{"compound": "hexagonal ScAuGa", "space_group": "P6₃/mmc", "system": "neutral Au on the Ga site (Au_Ga), 36-atom cell", "method": "r²SCAN+D3(BJ)-ATM", "density of states within about 0.4 eV of the Fermi level [states/eV per atom]": 0.462}
{"compound": "Sc6RuCo", "space_group": "I4/mmm", "system": "(100) surface, 6.7 Å film", "method": "PBEsol", "work function [eV]": 3.54}
{"compound": "Ti2HfIr2CoAlGa", "space_group": "I212121", "method": "r²SCAN", "density [g/cm³]": 11.40, "mean distance to the nearest neighbour [Å]": 2.634, "lattice constant a [Å]": 5.714, "lattice constant b [Å]": 5.715, "mean distance from Al to its 13 nearest neighbours [Å]": 2.800, "mean distance from Ga to its 13 nearest neighbours [Å]": 2.805}
{"compound": "hexagonal V₄InC₂Sb", "space_group": "P-6m2", "system": "In-site Hg (Hg_In), 1 in 4", "method": "PBEsol", "density of states within about 0.4 eV of the Fermi level [states/eV per atom]": 0.786}